Calculations on Fr2NaAlF6 (R-3m, no. 166) with r²SCAN shifted to the HSE06 gap yield a refractive index at long wavelengths of 1.52, an electronic permittivity of 2.31, a refractive index at 589 nm of 1.53, a birefringence at long wavelengths of 0.002, a birefringence at 589 nm of 0.002 and a Abbe number of 92.
Calculations on La4AsP2S (Imma) with r²SCAN+rVV10 yield a permittivity at 633 nm (ε1) of 8.9 and a permittivity at 633 nm (ε2) of 5.3.
With r²SCAN+U, we obtain for BiCu6O8 (Fm-3m, no. 225) a formation energy of -0.8 eV/atom.
With r2SCAN, we obtain for ZrTi6Bi6 (P6/mmm, no. 191) a formation energy of -0.3 eV/atom.
With r²SCAN+U, we obtain for SrAgPuCl6 (P-31c, no. 163) an other spins edge below the valence band top of 0.73 eV and an other spins edge above the conduction band bottom of 1.48 eV.
With r2SCAN, we obtain for Sc3TaN4 (Cmmm, no. 65) a field gradient Vzz (Ta) of -5.79 ×10²¹ V/m², a field gradient's asymmetry (Ta) of 0.91, a quadrupole coupling size (Ta) of 444 MHz and a highest NQR line (Ta) of 86.6 MHz.
With r2SCAN, we obtain for Li4Ba3As4 (Immm, no. 71) an elastic constant (C44) of 17.3 GPa, an elastic constant (C55) of 33.2 GPa and an elastic constant (C66) of 35.9 GPa.
With r2SCAN, we obtain for Hf2Ru3Sn (P4/mmm, no. 123) a unscreened plasma energy of free electrons of 2.14 eV, a least unscreened plasma energy over polarisations of 0.66 eV, a lowest plasmon of 16.01 eV, a sunlight absorbed by an opaque piece of 50 %, a daylight through a 10 nm film of 23 % and a width of hyperbolic range of 0.00 eV.
Calculations on MgAlGe (Pnma) with r2SCAN yield an elastic constant (C44) of 18.1 GPa, an elastic constant (C55) of 40.9 GPa and an elastic constant (C66) of 36.1 GPa.
With r2SCAN, we obtain for CoNi2B (Cmcm, no. 63) a shear modulus of 90.2 GPa, a Young's modulus of 240 GPa, a Poisson ratio of 0.33, a density of 8.40 g/cm³, a hydrostatic bulk modulus of 232 GPa and a universal anisotropy index of 1.4.
Calculations on EuO(OH) (P2_1/m, no. 11) with r2SCAN yield a formation energy of -2.4 eV/atom.
Calculations on FeHf2F11 (Ibam, no. 72) with HSE06 yield a calculated least direct gap of 5.07 eV and a calculated band gap with spin-orbit coupling of 5.06 eV.
Calculations on Ba3TaP4 (Pnma, no. 62) with r²SCAN+rVV10 yield a states at the Fermi level per eV per atom of its element (Ba 5d) of 0.056, a states at the Fermi level per eV per atom of its element (Ta 5d) of 0.25 and a states at the Fermi level per eV per atom of its element (P 3p) of 0.10.
Calculations on Ta2NbIr (Fm-3m, no. 225) with r2SCAN yield an absorption of a small sphere in water (400 to 700 nm) of 8.6 μm²/μm³ and an absorption of a small sphere in water (700 to 1350 nm) of 2.2 μm²/μm³.
Calculations on Cu4CrSe4 (I-42m) with r2SCAN yield a field gradient Vzz (Cr) of -0.05 ×10²¹ V/m², a field gradient's asymmetry (Cr) of 0.00, a quadrupole coupling size (Cr) of 0.172 MHz, a highest NQR line (Cr) of 0.086 MHz, a field gradient Vzz (Se) of 4.53 ×10²¹ V/m² and a field gradient's asymmetry (Se) of 0.17.
Calculations on Ti6O (P-31m) with r2SCAN yield a shear modulus of 69.3 GPa, a Young's modulus of 179 GPa, a Poisson ratio of 0.29, a density of 4.72 g/cm³, a hydrostatic bulk modulus of 142 GPa and a universal anisotropy index of 0.57.